[r2SCAN+rVV10] Ru(0001) (clean surface), reaction Ru(EtCp)2 → C14H17Ru* + H* (by C-H scission; Ru(EtCp)2 = bis(ethylcyclopentadienyl)ruthenium) at a full inhibitor layer of methanethiol (bound by MeSH → CH3S* + ½ H2; 6.3 per nm²), less one molecule per cell,, 1.57 nm² cell: reacting C-H distance at the transition state = 1.68 Å, reacting H-Ru distance at the transition state = 1.68 Å, reacting C-Ru distance at the transition state = 2.19 Å